First-principles data

crystal & case & theory & remark & thermochemical threshold energy at 0 K [eV] \\
\hline
gas-phase dissociative electron attachment e⁻ + HNEt2 → NHEt + C2H5⁻ & parent molecule: diethylamine & B2GP-PLYP-D3(BJ)//ωB97X-D3(BJ) & not checked against measurements & 3.70 \\